Simulation summary

| Crystal | Case | Method | Remark | Result |
|---|---|---|---|---|
| 5-cation-layer free-standing (110) slab of NaCl-type GaN (Fm-3m) | bare surfaces | r2SCAN+rVV10 | not checked against measurements; it may have no barrier to the lower form; only metastable | mean cation Bader charge in cation layer 1 (counted from the surface, mean of both faces) 1.42 e; mean cation Bader charge in cation layer 2 (counted from the surface, mean of both faces) 1.70 e; mean cation Bader charge in cation layer 3 (counted from the surface, mean of both faces) 1.72 e |
| M-phase (P21/c) HfO$_2$ (011) film with 8 layers of metal ions and vacuum on both sides | each surface carrying 3 added H$_2$O per 37 Å² | r2SCAN+rVV10 | not checked against measurements | mean cation Bader charge in cation layer 1 (counted from the surface, mean of both faces) 2.68 e; mean cation Bader charge in cation layer 2 (counted from the surface, mean of both faces) 2.65 e; mean cation Bader charge in cation layer 3 (counted from the surface, mean of both faces) 2.65 e; mean cation Bader charge in cation layer 4 (counted from the surface, mean of both faces) 2.65 e |
| Pca2_1 ZrO$_2$ (111) slab in vacuum (5 cation layers) | polar axis ∥ c, O→N substitution on the (+) face and H⁺ added on the (−) face, 1 each per cell (46 Å²) | r2SCAN+rVV10 | not checked against measurements | mean cation Bader charge in cation layer 1 (counted from the polarization's positive face) 2.63 e; mean cation Bader charge in cation layer 2 (counted from the polarization's positive face) 2.65 e; mean cation Bader charge in cation layer 3 (counted from the polarization's positive face) 2.68 e; mean cation Bader charge in cation layer 4 (counted from the polarization's positive face) 2.68 e; mean cation Bader charge in cation layer 5 (counted from the polarization's positive face) 2.66 e |
| Pca2_1 Hf$_{0.5}$Zr$_{0.5}$O$_2$ (001) slab in vacuum (8 cation layers) | polarization along the c axis, alternating Hf/Zr layers, per 26 Å² surface cell: 2 adsorbed H$_2$O per side, 1 H⁺ moved from the positive to the negative side | r2SCAN+rVV10 | not checked against measurements | mean cation Bader charge in cation layer 1 (counted from the polarization's positive face) 2.68 e; mean cation Bader charge in cation layer 2 (counted from the polarization's positive face) 2.67 e; mean cation Bader charge in cation layer 3 (counted from the polarization's positive face) 2.67 e; mean cation Bader charge in cation layer 4 (counted from the polarization's positive face) 2.67 e; mean cation Bader charge in cation layer 5 (counted from the polarization's positive face) 2.67 e; mean cation Bader charge in cation layer 6 (counted from the polarization's positive face) 2.67 e |
| a free-standing (100) film of 6 cation layers cut from θ (C2/m) Al2O3 | indexed on a 11.8 × 2.9 × 5.6 Å cell, 2×1 cell, with 1 H2O taken up on each face per 33 Å² cell | r2SCAN+rVV10 | not checked against measurements | mean cation Bader charge in cation layer 1 (counted from the surface, mean of both faces) 2.50 e; mean cation Bader charge in cation layer 2 (counted from the surface, mean of both faces) 2.51 e; mean cation Bader charge in cation layer 3 (counted from the surface, mean of both faces) 2.51 e |
| free-standing GeO$_2$(110) thin film (rutile, P42/mnm, 4 cation layers) | cell: 2×1, cell area: 36 Å², NH$_3$ uptake: 1 per face per cell | r2SCAN+rVV10 | not checked against measurements | mean cation Bader charge in cation layer 1 (counted from the surface, mean of both faces) 2.53 e; mean cation Bader charge in cation layer 2 (counted from the surface, mean of both faces) 2.59 e |
| freestanding (0001)-oriented α-Ga$_2$O$_3$ (corundum structure, R$\bar{3}$c) film 8 cation layers thick | indexing cell: 5.0 × 5.0 × 13.4 Å, adsorbates: none | r2SCAN+rVV10 | not checked against measurements | mean cation Bader charge in cation layer 1 (counted from the surface, mean of both faces) 1.91 e; mean cation Bader charge in cation layer 2 (counted from the surface, mean of both faces) 1.98 e; mean cation Bader charge in cation layer 3 (counted from the surface, mean of both faces) 1.97 e; mean cation Bader charge in cation layer 4 (counted from the surface, mean of both faces) 1.98 e |
| free-standing SnO$_2$(001) thin film (rutile, P42/mnm, 7 cation layers) | bare surfaces | r2SCAN+rVV10 | not checked against measurements | mean cation Bader charge in cation layer 1 (counted from the surface, mean of both faces) 2.34 e; mean cation Bader charge in cation layer 2 (counted from the surface, mean of both faces) 2.58 e; mean cation Bader charge in cation layer 3 (counted from the surface, mean of both faces) 2.60 e; mean cation Bader charge in cation layer 4 (counted from the surface, mean of both faces) 2.59 e |
| 6-cation-layer free-standing (10$\bar{1}$0) slab of hexagonal wurtzite AlN (P63mc) | 3×2 surface cell, no adsorbates | r2SCAN+rVV10 | not checked against measurements | mean cation Bader charge in cation layer 1 (counted from the surface, mean of both faces) 2.38 e; mean cation Bader charge in cation layer 2 (counted from the surface, mean of both faces) 2.41 e; mean cation Bader charge in cation layer 3 (counted from the surface, mean of both faces) 2.42 e |
| free-standing TiO$_2$(100) thin film (rutile, P42/mnm, 6 cation layers) | cell: 2×2, cell area: 54 Å², H$_2$O uptake: 8 per face per cell | r2SCAN+rVV10 | not checked against measurements | mean cation Bader charge in cation layer 1 (counted from the surface, mean of both faces) 2.34 e; mean cation Bader charge in cation layer 2 (counted from the surface, mean of both faces) 2.36 e; mean cation Bader charge in cation layer 3 (counted from the surface, mean of both faces) 2.36 e |